{"compound": "orthorhombic Ti2CrN3", "space_group": "Immm", "system": "Bi_Ti center, Bi doping level: 10%", "method": "DFT-PBEsol", "electronic density of states near the Fermi level (within about 0.4 eV) [states/eV per atom]": 0.393, "DOS spin polarization near EF [%]": -7.39, "net magnetic moment of the simulation cell (spin only) [μB]": 9.244, "largest on-site spin moment [μB]": 1.835}
{"compound": "monoclinic Bi8O8Te3Se", "space_group": "C2/m", "method": "DFT-PBEsol", "remark": "doubtful", "Hill shear modulus [GPa]": 34.11, "VRH Young's modulus [GPa]": 89.84, "Voigt-Reuss-Hill Poisson ratio ν_VRH": 0.317, "speed of sound (longitudinal, polycrystalline) [km/s]": 3.632, "polycrystalline transverse sound velocity [km/s]": 1.881, "Debye temperature (elastic) [K]": 233.0}